First-principles data

BEEF-vdW gives tetragonal Cs2BaSrCl6 [P4/m] (remark: doubtful: the cell and its end members may not have kept one structure) a ΔE_mix vs. P4/mbm CsSrCl3 and P4/mbm CsBaCl3 of 3.452 meV/atom.